Calculated properties

Task: estimate the HSE result for the complex formed by a La-on-Hf substitution and an Y-on-Zr substitution in ordered Hf0.5Zr0.5O2 (space group Pc, no. 7) (ferroelectric orthorhombic phase with alternating (001) planes of Hf and Zr, q = -1, S = 1/2, near-C1 symmetry) (remark: this charge is never the stable one; the defect's images may have set the spin's place).
Answer: total spin population on the Hf atoms -0.03 electrons, total spin population on the La atoms 0.01 electrons, total spin population on the O atoms 1.03 electrons, total spin population on the Y atoms 0.00 electrons and total spin population on the Zr atoms -0.01 electrons

Q: What does PBEsol on HSE06 geometries give for the complex formed by a Hf-on-Si substitution and an O-on-N substitution in beta-Si3N4 (charge state 0, total spin 1/2, N site with CN = 3 (avg. N–Si 1.73 Å), point group ≈ Cs) (remark: this charge is never the stable one)?
A: The total spin population on the Hf atoms is 0.41 electrons, the total spin population on the N atoms is 0.28 electrons, the total spin population on the O atoms is 0.03 electrons and the total spin population on the Si atoms is 0.28 electrons.

Task: estimate the DD-PBE0 on HSE06 geometries result for Si on Hf's site next to Zr on Hf's site in monoclinic HfO2 (space group P21/c) (charge -1, spin 1/2, about C1 symmetry).
Answer: total spin population on the Hf atoms 0.04 electrons, total spin population on the O atoms 0.35 electrons, total spin population on the Si atoms 0.61 electrons and total spin population on the Zr atoms 0.01 electrons

Task: estimate the r²SCAN on HSE06 geometries result for Hf on Y's site next to N on O's site in cubic Y2O3 (space group Ia-3) (charge -1, spin 1/2, on the Y site with 6 O at a mean 2.28 Å, about C1 symmetry).
Answer: total spin population on the Hf atoms 0.01 electrons, total spin population on the N atoms 0.00 electrons, total spin population on the O atoms 0.40 electrons and total spin population on the Y atoms 0.60 electrons

Task: estimate the r²SCAN on HSE06 geometries result for a Ti-on-Hf substitution in zircon-type HfSiO4 (defect charge -2, total spin 1, approximate point group Cs).
Answer: total spin population on the Hf atoms 0.06 electrons, total spin population on the O atoms 0.22 electrons, total spin population on the Si atoms 0.02 electrons and total spin population on the Ti atoms 1.69 electrons